DFT results

At the HSE06 on r2SCAN geometries level, an O atom (bonded to 2 Ga and 1 Zn at 1.81 to 1.98 Å) in non-crystalline In–Ga–Zn oxide with [In]:[Ga]:[Zn] = 1:4:1 (defect-free, quenched sample 3) (remark: such values missed their lab check; a learned potential made the glass) shows a NQCC C_Q for ¹⁷O of 5.47 MHz.

At the LDA on r2SCAN+rVV10 geometries level, a shorted capacitor of polar (Pca21) HfO2 (001) between W(110) electrodes (8 cation planes thick, bcc W strained to fit the film, abrupt single-domain model, polarization counted from cubic fluorite, with 1/2 O removed for each outermost cation at its top interface, polarized toward the top interface) (remark: not checked against measurements) shows an out-of-plane electric field Ez inside the film (negative if antiparallel to P) of -1.2 MV/cm.

At the DD-PBE0 on HSE06 geometries level, the Ba_{Hf}–Nb_{Hf} pair in monoclinic HfO2 (charge 0, spin 1/2, about C1 symmetry, nucleus: Nb with 7 O at 1.82 to 2.28 Å, part of the defect, 4.68 Å from the atom with the most spin) (remark: this charge is never the stable one) shows a local spin population from Voronoi analysis of 0.000 electrons.

According to LAK on r2SCAN geometries, an O atom (bonded to 3 In; 3.44 Å from the defect) at an O vacancy (charge 0; the missing O was bonded to 3 In; nearest metals In at 2.3 Å, In at 2.3 Å, In at 2.4 Å, In at 2.8 Å and In at 3.2 Å) in amorphous In-Zn oxide (In:Zn = 5:1) (remark: such values missed their lab check; a learned potential made the glass) has a NQCC C_Q for ¹⁷O of 4.47 MHz.

According to transition-state theory on RPBE//r2SCAN+rVV10, the reaction O-H* + (O)2Zr(C5H5)(NMe2)* → (O)3Zr(C5H5)* + HNMe2 (later ligand exchange; following O-H* + ZrCp(NMe2)3 → O-Zr(C5H5)(NMe2)2* + HNMe2 and then O-H* + O-Zr(C5H5)(NMe2)2* → (O)2Zr(C5H5)(NMe2)* + HNMe2; the grafted Zr is bonded to three O of the surface) on hydroxylated α-Al2O3(0001), with 15.3 bridging OH per nm² (1.37 nm² cell) (remark: r2SCAN+rVV10 missed its lab check on barriers; a higher saddle may lie on the way; the proton has already passed before the step; the saddle may be that of another motion; the starting fragment isn't quite the equation's) has a log10 of the barrier-crossing rate constant (k in s⁻¹) at 100 °C of 9.8, a log10 of the barrier-crossing rate constant (k in s⁻¹) at 200 °C of 10.7, a log10 of the barrier-crossing rate constant (k in s⁻¹) at 300 °C of 11.3 and a log10 of the barrier-crossing rate constant (k in s⁻¹) at 400 °C of 11.7.

According to RPBE on r2SCAN geometries, palladium diffusing interstitially in Nb2N in P-31m (remark: not checked against measurements; a lower, disordered structure isn't counted) has a migration barrier within the (001) plane of 0.87 eV, an activation energy for migration in three dimensions of 2.11 eV and a transition-state solution energy of Pd, highest saddle, vs. elemental bulk Pd of 6.23 eV.

According to rev-vdW-DF2, the band of the Si-O stretch of OH bonded to Ga and Si (one mode per cell) at the reacting site after the step O-SiH2(NHtBu)* + H2O → O-SiH2(OH)* + tBuNH2 (earlier: SiH2(NHtBu)2 binds at O-H and loses NHtBu as tBuNH2) on OH-terminated amorphous InGaZnO4 (6.9 OH nm⁻²) (1.2 nm² cell) (remark: such values missed their lab check in r2SCAN+rVV10; one small patch, and a learned potential made the glass; the product may have lower forms) has a ν̃_harm of 786 cm-1.

At the transition-state theory on r2SCAN+rVV10 level, the reaction Hf-O + H2S → Hf-SH + H-O of one molecule with one Hf-O bond in amorphous HfSiO4 (at one 2.06 Å bond picked as typical, with the attacked Hf bonded to 6 O, and the leaving O to 3 Hf at angles of 111° and 115° to the bond) (remark: not checked against measurements; a learned potential made the glass; other bonds change too; the search is unsure in glasses with a metal; the attacked bond doesn't fully break; no tunnelling or back reaction) shows a decadic logarithm of the rate coefficient in s⁻¹ for a molecule in the site neighbouring the bond at 400 °C of 8.6, a log10 of the rate in s⁻¹, normalized per bond, at the equilibrium gas loading for 1 bar and 400 °C of -6.7, a decadic logarithm of the rate coefficient in s⁻¹ for a molecule in the site neighbouring the bond at 900 °C of 10.6 and a log10 of the rate in s⁻¹, normalized per bond, at the equilibrium gas loading for 1 bar and 900 °C of -1.8.

According to r2SCAN+rVV10//rev-vdW-DF2, atomic C on N-precovered Ir(111) (3.9 N/nm²) (1.03 nm² cell) (remark: the same calculation in rev-vdW-DF2 missed its lab check on clean surfaces) has a formation energy relative to CH4(g) and H2(g) of 2.10 eV and a shift in adsorption energy vs. the clean surface (positive if weaker) of 0.70 eV.

At the r2SCAN+rVV10 level, the reaction O-H* + La(iPrCp)3 → O-La(iPrCp)2* + iPrCpH (first ligand exchange) on α-cristobalite SiO2(101) with 4.9 single silanols per nm² (1.63 nm² cell) (remark: not checked against measurements) shows a reactant Ead (negative for exothermic adsorption) of -1.76 eV, an energy of the separated products relative to the separated reactants of -0.37 eV, a reaction energy at the best site found, after byproduct desorption and relative to the separated reactants of -1.12 eV, an E(adsorbed products before desorption) − E(separated reactants) of -1.62 eV and a desorption energy E_des of the gaseous product of 1.25 eV.

At the r2SCAN with a full core hole level, an O atom (neighbours Zn at 2.05 Å (which has 4 O), In at 2.06 Å (4 O), In at 2.16 Å (6 O), In at 2.24 Å (5 O)) in amorphous indium-zinc oxide (2:1 In:Zn) (defect-free, quenched sample 1, 1 eV broadening, energy scale calibrated to ZnO's measured peak) (remark: such values missed their lab check; a learned potential made the glass) shows an onset energy of the oxygen K-edge NEXAFS spectrum at the 0.25 Mb level of 531.50 eV, an intensity-weighted mean energy of the O K-edge absorption (528–548 eV) of 538.35 eV, a 1st peak energy in O K-XANES (of 3 peaks) of 532.9 eV, an energy position of oxygen K-edge XANES peak 2 of 3 of 534.9 eV and an O K-edge absorption peak energy (3rd of 3 peaks) of 537.5 eV.

According to DD-PBE0 on HSE06 geometries, the O_{P}–H_{i} pair in ZB InP (charge +1, spin 1/2, about C3v symmetry, nucleus: O with 1 H at 0.99 Å and 3 In at 2.39 to 2.41 Å, part of the defect, 0.99 Å from the atom with the most spin) (remark: this charge is never the stable one) has an isotropic ¹⁷O HFCC of -126 MHz, a ¹⁷O dipolar hyperfine coupling T (A∥ = a_iso + 2T) of -8.47 MHz, an electric quadrupole interaction constant eQV_zz/h of O-17 of -4.02 MHz and a local spin population from Voronoi analysis of 0.061 electrons.

At the RPBE//rev-vdW-DF2 level, Rh(C2H4)2Cp adsorbed on Rh(211) precovered with 1.7 (Cp) per nm² (1.78 nm² cell) (remark: the same calculation in rev-vdW-DF2 missed its lab check on clean surfaces; the search may have missed a lower arrangement of the layer) shows a formation energy (against Rh(C2H4)2Cp(g)) of 0.89 eV and a shift in adsorption energy vs. the clean surface (positive if weaker) of 1.16 eV.

According to r2SCAN, Cl atom migration along the coincidence-matched Rh(111)/TiN(111) heterointerface with Ti-terminated TiN (matched at 16:13 surface cells, rotated by 13.9°, TiN strained by -0.4% and -0.4%) (remark: this method missed its lab check; an idealized interface) has an Em of the substitutional Cl–Rh vacancy pair along [-101] of 2.87 eV, an Em of the substitutional Cl–Rh vacancy pair along [1-21] of 2.87 eV, a Cl interstitial/interstitialcy migration energy, [-101] direction of 1.97 eV and a Cl interstitial/interstitialcy migration energy, [1-21] direction of 1.97 eV.

According to r2SCAN ΔSCF on r2SCAN+rVV10 geometries, a surface Ti atom (bonded to 5 N, and to 2 C of the adsorbate; 0.3 Å above the adsorbate-free surface's top heavy atom) beside intact adsorbed RuCpEt(CO)2 on bare TiN(100) (coverage 0.86 per nm²) (remark: its lab check passed, but had no case like this; its calibration, in a metal, may not carry over) has a binding energy of the Ti 2p3/2 photoemission line (zero at the Fermi level, calibrated using one measured line) of 454.91 eV.

According to B2GP-PLYP-D3(BJ)//ωB97X-D3(BJ), the gas-phase dissociation La(NEtMe)2(OH) → La(NEtMe)2 + OH (remark: not checked against measurements) has a 0 K bond dissociation energy of 5.23 eV.